a-Ta<sub>2</sub>O<sub>5</sub> (4.7 OH nm⁻²) bearing Mo(cht)(CO)<sub>2</sub>* from Mo(cht)(CO)<sub>3</sub> → Mo(cht)(CO)<sub>2</sub>* + CO, reaction Mo(cht)(CO)2* + H2 → MoH(CO)2(cht·H)* (with further changes of bonds), 1.27 nm² supercell by r2SCAN+rVV10 (remark: not checked against measurements; one patch of a glass that a learned potential made; other bonds change too; the slab has a lower form) → reaction energy (from the separated reactants to the adsorbed products) 0.41 eV
a-SiO<sub>2</sub> with 4.1 F/nm², reaction Ru(PhEt)(Et-chd) → Ru(PhEt)* + Et-chd (Ru(PhEt)(Et-chd) = (1-ethyl-1,4-cyclohexadiene)(ethylbenzene)ruthenium), 1.45 nm² supercell by rev-vdW-DF2//r2SCAN+rVV10 (remark: not checked against measurements; a structure isn't fully relaxed; one patch of a glass that a learned potential made; the slab has a lower form) → reaction energy (from the separated reactants to the separated products) 2.97 eV
wurtzite CoO(0001) with 5.7 bridging OH per nm² (a model of cobalt's native oxide), reaction Ru(tmm)(CO)3 → C7H5O3Ru* + H* (by C-H scission; Ru(tmm)(CO)3 = tricarbonyl(trimethylenemethane)ruthenium) at a full inhibitor layer of ethanol (bound by EtOH + OH* → C2H5O* + H2O; 5.7 per nm²), 1.40 nm² cell by optB88-vdW//r2SCAN+rVV10 (remark: not checked against measurements; the inhibitors move aside, over an unknown barrier; this method nearly closes the oxide's gap) → reaction energy (from the separated reactants to the adsorbed products) 2.41 eV
0.50 ML O/W(110) in the (2×1) phase (3-fold hollow sites), reaction Ru(EtCp)2 → C14H17Ru* + H* (by C-H scission, with the H going to the surface's O; Ru(EtCp)2 = bis(ethylcyclopentadienyl)ruthenium), 1.13 nm² supercell by r2SCAN+rVV10 (remark: not checked against measurements) → reaction energy (from the separated reactants to the adsorbed products) -0.87 eV
hydroxylated monoclinic ZrO2(-111), with 4.5 bridging OH per nm², carrying the product of Ru(C6H6)(chd) → Ru(C6H6)* + chd, reaction Ru(C6H6)* + H2 → Ru(H2)* + C6H6 (with the co-reactant's H-H bond parted), 1.33 nm² supercell by ωB97M-V//r2SCAN+rVV10 (remark: not checked against measurements) → reaction energy (from the separated reactants to the separated products) 1.35 eV
bare Co(0001) slab, reaction RuCpEt(CO)2 → C9H9O2Ru* + H* (by C-H scission; RuCpEt(CO)2 = dicarbonyl(cyclopentadienyl)(ethyl)ruthenium), 0.84 nm² supercell by optB88-vdW//r2SCAN+rVV10 (remark: not checked against measurements) → reaction energy (from the separated reactants to the adsorbed products) -1.83 eV
amorphous WO3 with 4.1 OH per nm² (a model of tungsten's native oxide), reaction O-[C5H13O2Si]* + HfCl4 → O-HfCl3* + [C5H13O2Si]Cl at a full inhibitor layer of trimethoxy(propyl)silane (bound by Si(nPr)(OMe)3 + H* → SiC5H13O2* + CH4O; 2.0 per nm²), less one molecule per cell,, 1.46 nm² cell by r2SCAN+rVV10 (remark: not checked against measurements; one patch of a glass that a learned potential made) → reaction energy (from the separated reactants to the separated products) 0.17 eV
clean c-TaN(100), distorted, reaction C4H12NSi* + NH3 → C4H14N2Si + H* at a full inhibitor layer of bis(dimethylamino)dimethylsilane (bound by SiMe2(NMe2)2 → SiC4H12N* + C2H6N*; 1.3 per nm²), 1.54 nm² supercell by r2SCAN+rVV10 (remark: this method missed its lab check on layers' densities and losses; a structure isn't fully relaxed; its electronic state is in doubt; the ideal slab's distortion is peculiar to this cell) → reaction energy (from the separated reactants to the separated products) 1.44 eV
amorphous HfO<sub>2</sub> film surface with an areal OH density of 6.7/nm², reaction O-H* + Hf(MeCp)2Me2 → O-Hf(MeCp)2Me* + CH4 (Hf(MeCp)2Me2 = dimethylbis(methylcyclopentadienyl)hafnium) at a full inhibitor layer of acetylacetone (enol) (bound by Hacac + OH* → C5H7O2* + H2O; 3.3 per nm²), less one molecule per cell,, 1.19 nm² supercell by optB88-vdW//r2SCAN+rVV10 (remark: not checked against measurements; a surface atom is drawn up, over an unknown barrier; one patch of a glass that a learned potential made) → reaction energy (from the separated reactants to the adsorbed products) -1.48 eV, reaction energy (from the separated reactants to the separated products) -1.36 eV
O-covered TiN(111) (1 ML O in the sites the next N layer would occupy), 1/3 of the O carrying H, reaction C5H13O3Si* + H2O → C5H14O3Si + OH* at a full inhibitor layer of trimethoxy(propyl)silane (bound by Si(nPr)(OMe)3 + H* → SiC5H13O2* + CH4O; 1.8 per nm²), 1.62 nm² supercell by rev-vdW-DF2//r2SCAN+rVV10 (remark: r2SCAN+rVV10 missed its lab check on layers' densities and losses) → reaction energy (from the separated reactants to the adsorbed products) -0.44 eV, reaction energy (from the separated reactants to the separated products) 1.09 eV, desorption energy of the gaseous product 1.52 eV
native copper oxide modeled as Cu<sub>2</sub>O(100) with 5.6 bridging OH nm⁻², reaction O-H* + MoO2(acac)2 → O-MoO(OH)(acac)2* (MoO2(acac)2 = bis(acetylacetonato)dioxomolybdenum), 1.43 nm² supercell by optB88-vdW//r2SCAN+rVV10 (remark: not checked against measurements) → reaction energy (from the separated reactants to the adsorbed products, with the surface annealed) -1.53 eV
bare Mo(110), reaction CHO2* + H2 → HCOOH + H* at a full inhibitor layer of HCOOH (bound by HCOOH → CHO2* + ½ H2; 7.2 per nm²), 1.54 nm² cell by RPBE//r2SCAN+rVV10 (remark: r2SCAN+rVV10 missed its lab check on layers' densities and losses) → reaction energy (from the separated reactants to the adsorbed products) 0.58 eV, reaction energy (from the separated reactants to the separated products) 0.61 eV, desorption energy of the gaseous product 0.02 eV